{"formula": "HfO2(-111) (monoclinic, clean surface)", "case": "surface Hf atom (bonded to 5 O, and to Cl of the adsorbate; 0.7 Å below the adsorbate-free surface's top heavy atom) beside the adsorbed product of the step SiCl3* → SiCl2* + Cl* (earlier: Si2Cl6 dissociates at its bond to SiCl3; SiCl3 = trichlorosilyl), surface coverage 0.76 nm⁻²", "xc": "r²SCAN ΔSCF on r²SCAN+rVV10 geometries", "remark": "its lab check passed, but had no case like this; its calibration, in a metal, may not carry over; the product may have lower forms; less sure for a transition metal in a compound", "Hf 4f7/2 binding energy (referenced to the vacuum level of the adsorbate-free surface, calibrated to one measured line) [eV]": 21.44}